{"formula": "Cu occupying Al sites at the coincidence-lattice interface of Al3Sc(111) against N-terminated TiN(111)", "case": "lowest-energy site, one solute atom per 0.87 nm², 1:4 surface unit cell match, twist angle 0°, TiN strain -3.4% and -3.4%", "xc": "DFT-r2SCAN", "remark": "an idealized interface, with no sites tried inside the TiN", "minimum Cu-Sc distance from the solute [angstrom]": 2.79, "minimum Cu-Al distance from the solute [angstrom]": 2.80, "minimum Cu-N distance from the solute [angstrom]": 3.81, "Bader charge of the copper solute [e]": -1.04, "Voronoi cell volume of the Cu solute [Å3]": 16.7}